TiSi (Fm-3m) was studied in PBEsol, where its density of states within about 0.2 eV of the Fermi energy equals 0.301 states/eV per atom, its average Fermi velocity equals 3.499 10⁵ m/s, its isotropically averaged Drude plasma energy equals 2.446 eV and its direction-averaged ρλ equals 35.03 10⁻¹⁶ Ω m².
CeB6 (Pm-3m) was studied in PBE (remark: doubtful), where its density of states within about 0.2 eV of the Fermi energy equals 0.754 states/eV per atom and its spin polarization around the Fermi energy equals 68.54 %.
Within PBEsol, TiPdGe (P-62m) (under uniaxial strain of -3% in the [11-20] direction, other dimensions fixed) is found to have a density of states within about 0.2 eV of the Fermi energy of 0.491 states/eV per atom, an energy difference ΔE with respect to the unstrained lattice of 12.37 meV/atom and a uniaxial stress (tension positive) of -8.676 GPa.
Within rSCAN, Sc2PCl (Fmmm) is found to have a density of states within about 0.2 eV of the Fermi energy of 0.697 states/eV per atom.
AgCo3 (Pmmm) was studied in PBE, where its density of states within about 0.2 eV of the Fermi energy equals 1.089 states/eV per atom, its average Fermi velocity equals 2.780 10⁵ m/s, its spin polarization around the Fermi energy equals -71.49 % and its maximum spin magnetic moment on a single atom equals 1.713 Bohr magnetons.
Within PBE, InAlNSb (Cm) (same cell size and shape as InGaNSb) is found to have a density of states within about 0.2 eV of the Fermi energy of 0.354 states/eV per atom and an average Fermi velocity of 5.329 10⁵ m/s.
Within AM05, Zr2WC3 (I4/mmm) is found to have a density of states within about 0.2 eV of the Fermi energy of 0.375 states/eV per atom.
RuNiCuAl (P4mm) (-2% uniaxial strain along [001]) was studied in r2SCAN, where its density of states within about 0.2 eV of the Fermi energy equals 0.940 states/eV per atom and its average Fermi velocity equals 2.705 10⁵ m/s.
Within PBEsol, RuCu3 (P4/mmm) is found to have a density of states within about 0.2 eV of the Fermi energy of 0.797 states/eV per atom and an average Fermi velocity of 4.261 10⁵ m/s.
Ba3Al3SiGe2 (R32) was studied in SCAN, where its density of states within about 0.2 eV of the Fermi energy equals 0.499 states/eV per atom.
Within PBEsol, HfZrC2 (R-3m) (-1% biaxial strain in the (0001) plane) is found to have a density of states within about 0.2 eV of the Fermi energy of 0.153 states/eV per atom, an average Fermi velocity of 5.745 10⁵ m/s, an energy difference ΔE with respect to the unstrained lattice of 4.109 meV/atom and an average in-plane stress (tensile positive) of -5.373 GPa.
Within LDA, PtNi3Sn4 (R3m) is found to have a density of states within about 0.2 eV of the Fermi energy of 0.353 states/eV per atom.